{"compound": "(100)-oriented YNiCuSi₂ surface", "space_group": "I4̄m2", "system": "7.9 Å thick layer", "method": "PBEsol", "density of states within about 0.2 eV of the Fermi level [states/eV per atom]": 0.632}
{"compound": "α-germanium(II) sulfide", "system": "silicon-for-sulfur substitution (SiS), 12.5% Si substitution", "method": "r2SCAN+rVV10", "lattice constant a [Å]": 10.93, "lattice constant b [Å]": 3.667, "lattice constant c [Å]": 4.055, "mean distance from the doped site to its 3 nearest neighbours [Å]": 2.642, "change in volume per atom [%]": -4.807}